Simulation summary

| Compound | Symmetry | Method | Result | measured |
|---|---|---|---|---|
| tetragonal SeCl2 | P41212, No. 92 | r2SCAN+D4 | density 2.77 g/cm³; energy above competing phases 108 meV/atom | - |
| monoclinic Pb3Br4Cl10 | C2/m, No. 12 | r2SCAN+rVV10 | density 4.25 g/cm³; energy above competing phases 67 meV/atom; cohesive energy 2.44 eV/atom | - |
| orthorhombic Ti3W2NiSi3 | Amm2, No. 38 | GGA-PBE | density 8.30 g/cm³; energy above competing phases 7 meV/atom; cohesive energy 6.32 eV/atom; states at Fermi level 0.41 per eV per atom | - |
| tetragonal AgInGeS4 | I-4, No. 82 | r²SCAN | density 4.27 g/cm³; energy above competing phases -6 meV/atom | - |
| rhombohedral TlAsTe2 | R-3m, No. 166 | r2SCAN+rVV10 | density 7.33 g/cm³; energy above competing phases 18 meV/atom; cohesive energy 2.73 eV/atom | - |
| hexagonal Ca3Pt | P6322, No. 182 | r²SCAN | density 3.78 g/cm³; energy above competing phases 35 meV/atom; cohesive energy 3.59 eV/atom; states at Fermi level 0.39 per eV per atom | - |
| K2MgF4 | I4/mmm | r2SCAN+rVV10 | density 2.93 g/cm³; energy above competing phases -1 meV/atom; cohesive energy 4.47 eV/atom | density = 2.88 g/cm³ (pycnometry) |
| tetragonal ThSnAs | P4/nmm, No. 129 | r²SCAN | density 8.91 g/cm³; energy above competing phases 65 meV/atom; cohesive energy 5.03 eV/atom; states at Fermi level 0.58 per eV per atom | - |
| hexagonal YbInGa | P63mc, No. 186 | BEEF-vdW | density 8.05 g/cm³; states at Fermi level 0.31 per eV per atom | - |
| δ′-LiAl3 | - | r²SCAN | density 2.28 g/cm³; cohesive energy 3.17 eV/atom; states at Fermi level 0.302 per eV per atom | - |
| monoclinic CuZrTe2 | Pm, No. 6 | r²SCAN | density 6.66 g/cm³; energy above competing phases 188 meV/atom; cohesive energy 4.14 eV/atom; states at Fermi level 0.25 per eV per atom | - |
| monoclinic RbAuCl3 | C2/m, No. 12 | optB86b-vdW | density 4.49 g/cm³; energy above competing phases 1 meV/atom | - |
| orthorhombic KIO3 | P212121, No. 19 | r²SCAN | density 3.97 g/cm³; energy above competing phases -95 meV/atom; cohesive energy 3.12 eV/atom | KIO3 (monoclinic): density = 3.89 g/cm³ (298 K) |
| D022 VAl3 | I4/mmm | GGA-PBE | density 3.71 g/cm³; energy above competing phases -94 meV/atom; cohesive energy 4.21 eV/atom; states at Fermi level 0.22 per eV per atom | - |
| orthorhombic CeZr2O6 | Immm, No. 71 | r2SCAN+rVV10 | density 6.61 g/cm³; energy above competing phases 64 meV/atom; cohesive energy 7.44 eV/atom | - |
| monoclinic CsAc(CO3)2 | C2/c, No. 15 | r²SCAN | density 4.76 g/cm³; cohesive energy 5.97 eV/atom | - |
| tetragonal KTl2NbTe4 | I-42m, No. 121 | r2SCAN+rVV10 | density 6.05 g/cm³; energy above competing phases 15 meV/atom; cohesive energy 3.38 eV/atom | - |
| rhombohedral Mo2CuBe3 | R-3m, No. 166 | r²SCAN | density 7.17 g/cm³; energy above competing phases 29 meV/atom; cohesive energy 4.65 eV/atom; states at Fermi level 0.42 per eV per atom | - |
| tetragonal LiAgBr2 | P-4m2, No. 115 | r2SCAN+rVV10 | density 4.24 g/cm³; energy above competing phases 48 meV/atom; cohesive energy 2.98 eV/atom | - |
| rhombohedral PbPoO3 | R3c, No. 161 | r²SCAN | density 9.38 g/cm³; cohesive energy 3.82 eV/atom | - |
| ThTe | P63/mmc | r²SCAN | density 9.43 g/cm³; cohesive energy 5.27 eV/atom; states at Fermi level 0.878 per eV per atom | ThTe (CsCl type, Pm-3m): density = 10.63 g/cm³ (X-ray density) |
| monoclinic Y2OsSi2 | C2/m, No. 12 | r²SCAN | density 7.13 g/cm³; energy above competing phases -6 meV/atom; cohesive energy 6.00 eV/atom; states at Fermi level 0.40 per eV per atom | - |
| La2ZnO4 | Cmce | r²SCAN | density 6.88 g/cm³; energy above competing phases 57 meV/atom; cohesive energy 6.00 eV/atom | - |
| monoclinic Sn2O(SO4) | C2/m, No. 12 | r²SCAN | density 4.93 g/cm³; cohesive energy 4.37 eV/atom | Sn2O(SO4) (P-421c): density = 4.35 g/cm³ (calculated from X-ray cell) |